Simulation summary

When the (11-20) trigonal AuCuSn2 surface (P-3m1, no. 164) (slab thickness = 6.5 Å) is calculated with GGA-PBE, the work function is 4.33 eV.
When the (010) orthorhombic CrTiHfN3 surface (Imm2, no. 44) (slab thickness = 8.6 Å) is calculated with r²SCAN, the work function is 2.77 eV.
When the (001) surface of MnFeO2 (I41/amd) (8.9 Å film) is calculated with GGA-PBE, the work function is 3.33 eV.
When the (010) orthorhombic Hf2NiCu surface (Amm2, no. 38) (slab thickness = 4.8 Å) is calculated with GGA-PBEsol, the work function is 3.81 eV.
When a (10-10) thin film of ZrN (approximately 8 Å thick, with Nb on the outermost Zr sites) is calculated with GGA-PBEsol, the work function is 3.62 eV.
When an isolated sheet of AlTaTe4 is calculated with GGA-PBE (remark: doubtful), the work function is 4.64 eV.
We ran r²SCAN+D3(BJ) on an isolated sheet of monoclinic ordered Hf0.5Ti0.5SeTe (Pm, no. 6) (2L) (remark: doubtful) and found that its work function is 5.02 eV.
We ran GGA-PBEsol on the (100) monoclinic ordered NiGe0.5Si0.5 surface (P21, no. 4) (slab thickness = 4.6 Å) and found that its work function is 4.65 eV.